Computed values

According to r²SCAN on HSE06 geometries, a substitutional Os impurity at the Ga site (OsGa) in alpha-gallium nitride (charge 0, spin 1/2, about Cs symmetry, nucleus: Ga with 4 N at 1.94 to 1.97 Å, 3.32 Å from the atom with the most spin, mean of 2 alike) has a ⁶⁹Ga nuclear quadrupole coupling eQV_zz/h of 5.71 MHz and an integrated spin magnetization in the atom's Voronoi volume of 0.007 electrons.

At the DFT-r2SCAN level, a Si₂Ge≡Ge• centre near the SiO2/relaxed Si0.75Ge0.25(001) interface (0.9 Å into the Si0.75Ge0.25 from interface 1, total charge +1, reaction: Ge-H → bare Ge + H in a nearby bond) (remark: one path at one site in one model; the products have a lower arrangement; the same calculation in HSE06 missed its lab check) shows an E_FS relative to neutral passivated site + hole at Si0.75Ge0.25 VBM of 2.22 eV.

At the DLPNO-CCSD(T)/CBS//B3LYP-D4 plus ωB97M-V/SMD solvation level, the Si–C bond-breaking reaction between H2O and the organosilicate low-k model compound Si(CH3)(OH)2-CH3 in the aqueous phase (dissociative (D) path, 3 added explicit waters, pure H2O) (remark: this method missed its lab check) shows a Gibbs free energy of the reactant complex relative to the separated reactants at 25 °C of 14.0 kJ mol⁻¹, a Gibbs energy of the first transition state relative to the separated reactants (Si-C breaks and 3 H transfers, 25 °C) of 215.4 kJ/mol, a Gibbs free energy of the intermediate (bond cleaved, nothing in its place) relative to the separated reactants at 25 °C of 117.8 kJ mol⁻¹ and a ΔG(separated reactants → product complex) at 25 °C of -80.9 kJ mol⁻¹.

At the r²SCAN+rVV10 level, a B atom (in BI; bonded to I, and to 3 Cu of the surface) of reacted BI3 (split into BI (on Cu) and 2 × I (on Cu)) on bare Cu(111) (coverage 1.14 per nm²) (remark: other products may be lower) shows a B–I bond length of 2.10 Å, a length of the shortest bond from boron to surface copper of 1.99 Å, a d_max(B–Cu_surf) of 2.01 Å and a vertical distance above the highest heavy atom of the adsorbate-free surface of 1.4 Å.

At the rev-vdW-DF2 level, the reaction chd* → cyclo[CH2CHCHCHCHCH]* + H* on Mo(110) precovered with 2.3 (Cp) per nm² (1.75 nm² cell, chd: 1,3-cyclohexadiene) (remark: this method missed its lab check on clean surfaces' barriers; any barrier to entering the layer is left out) shows a transition-state energy relative to the gas-phase reactant of -2.00 eV.

At the r²SCAN ΔSCF on r²SCAN+rVV10 geometries level, a C atom (in C5MoO5; bonded to O and Mo; one of 5 alike) of reacted Mo(CO)6 (split into C5MoO5 (on O) and CO (on W)) on W(110), with half a layer of O in threefold hollows (2×1) (coverage 0.88 per nm²) (remark: its lab check passed, but had no case like this; other products may be lower) shows a BE(C 1s) relative to the Fermi edge with single-line experimental calibration of 286.09 eV.

At the HISS + one-dimensional multiphonon theory with HSE06 coupling level, a Ga antisite on the As site (GaAs) in ZB gallium arsenide (total magnetic moment 3 μB for q = +1 and 2 μB for q = 0) (remark: the spin is unsure; such values missed their lab check badly, and real capture can be far faster) shows a direct multiphonon hole capture cross-section at 300 K, charge state 0 of 4.9e-14 cm².

At the rev-vdW-DF2 level, the band of the Ge-O stretch of O bonded to Ge and Hf (mixed with the Hf-O stretch of O bonded to Ge and Hf; the lower in wavenumber of 2 such; one mode per cell) at the reacting site after the step O-H* + Hf(NMe2)4 → O-Hf(NMe2)3* + HNMe2 on Ge(100)-(2×1), with one OH and one H on each dimer, and every OH on the same side of the row (1.3 nm² cell) (remark: not checked against measurements; the product may have lower forms) shows a surface-normal component of the infrared intensity per cell of 9.0 km/mol.

According to rev-vdW-DF2, the band of the bend of OH bonded to Al, Ga and In (the lower in wavenumber of 2 such; one mode per cell) at the reacting site after the step O-H* + O-AlMe2* → (O)2AlMe* + CH4 (earlier: AlMe3 monomer binds at O-H and loses Me as CH4) on amorphous InGaZnO4 with 6.9 OH/nm² (in-plane cell area of 1.2 nm²) (remark: such values missed their lab check in r2SCAN+rVV10; one small patch, and a learned potential made the glass; the product may have lower forms) has a harmonic vibrational frequency of 945 cm^-1.

According to HISS, molecular O2 at an interstitial site in a-In-Zn-O (In:Zn atomic ratio 1:1) (at a site beside a void where it rests at charge 0 as a triplet O2 molecule, with O bonded to no metal, and O bonded to In at 2.41 Å, In at 2.62 Å) (remark: a learned potential made the glass; not checked against measurements, and a related check on crystals missed; one site in one model) has an E_CBM - E(0/2-) of 0.84 eV, an E_CBM - E(0/-) of 1.36 eV and an E_CBM - E(-/2-) of 0.32 eV.

At the HSE06 ΔSCF on r²SCAN geometries level, the vacancy-vacancy pair (VZn–VZn) in sphalerite (zinc sulfide) (charge -2, atom: Zn with 3 S at 2.25 to 2.28 Å, 4.1 Å from the defect) (remark: such values missed their lab check, which had only other elements) shows a Zn 2p binding energy shift with respect to the pristine bulk of 0.25 eV.

According to DFT-r2SCAN, diffusion of the interstitial H in bulk CoSi2 (remark: this method missed its lab check) has an E_m of 0.20 eV.

At the r²SCAN+rVV10 level, the etch step *PH + HF(g) → F (on 1 In) + *PH-H (HF splitting its H-F bond; once the site has reacted with 1 HF) on (110) face of InP with no preadsorbed species (simulation cell of 1.47 nm²) shows a new P-H bond length in the product of 1.42 Å.

According to transition-state theory on rev-vdW-DF2//r²SCAN+rVV10, the reaction SnH4(g) → SnH3* + H* (dissociative adsorption; SnH3 goes to the Ge atom and H to the Sn atom) at neighbouring atoms of two dimers in one row (bare Ge and bare Sn) on clean Ge(001)-2×1 (2.56 nm² cell) (remark: r2SCAN+rVV10 missed its lab check on barriers; a barrierless path may exist; a lower path may exist; may be too high, as neighbouring dimers tilt alike at a saddle) has a log10 of the reaction rate per free site in s⁻¹ from the gas at 1 Torr and 300 °C of -0.8, a log10 of the reaction rate per free site in s⁻¹ from the gas at 1 Torr and 400 °C of -0.2, a log10 of the reaction rate per free site in s⁻¹ from the gas at 1 Torr and 500 °C of 0.2, a log10(k/s⁻¹) from the adsorbed state at 300 °C of 6.2, a log10(k/s⁻¹) from the adsorbed state at 400 °C of 7.1 and a log10(k/s⁻¹) from the adsorbed state at 500 °C of 7.8.

According to RPBE, the asymmetric 37° grain boundary (-3 1 5)/(7 -3 -8) in L10 TiAl (remark: not checked against measurements; sensitive to the k-points) has a GBE of 1.18 J/m2.

According to binary-encounter-Bethe (BEB) theory on G0W0 levels//ωB97X-D3(BJ), gaseous SiMe3(OPh) (name: trimethyl(phenoxy)silane) (remark: not checked against measurements) has an electron-impact ionisation rate coefficient for Maxwellian electrons at kT = 2 eV of 7.8e-16 m³/s, an electron-impact ionisation rate coefficient for Maxwellian electrons at kT = 3 eV of 6e-15 m³/s, an electron-impact ionisation rate coefficient for Maxwellian electrons at kT = 5 eV of 3.8e-14 m³/s and an electron-impact ionisation rate coefficient for Maxwellian electrons at kT = 10 eV of 2e-13 m³/s.